{"formula": "HfNiAs", "sg": "R3m", "case": "compare: structure", "xc": "PBEsol against the same structure relaxed again", "PBEsol energy above the lower-energy polymorph reported for this attempt [meV per atom]": 70}